DFT results

Compound & Symmetry & System & Functional & Remark & Average strain perpendicular to the loading direction [%] \\
\hline
FeAlBi₂O₆ & R3 & -3% uniaxial strain parallel to [0001] & GGA-PBEsol & not the ground state & 0.497 \\